First-principles data

Task: estimate the HSE06 result for a neutral In vacancy in In2GaP2As [P-3m1] (24-atom cell, from the pure elements) (remark: doubtful: it includes the strain energy of another functional's geometry).
Answer: defect formation energy 1.6 eV

Task: estimate the PBEsol result for ordered AlP0.4As0.6 [#5].
Answer: volume 22 Å³ per atom